BaAl2S4 (space group #125) by PBE0-1/3 -> computed widest band gap in the vicinity of the Fermi level 6.264 eV, computed energy of the lowest unoccupied state relative to the highest occupied state 6.264 eV [lab value: BaAl2S4 (cubic, Pa-3): band gap 4.1 eV]
Hf2ZrS2Se4, freestanding sheet by DFT-PBEsol -> computed widest band gap in the vicinity of the Fermi level 0.510 eV, computed energy of the lowest unoccupied state relative to the highest occupied state 0.510 eV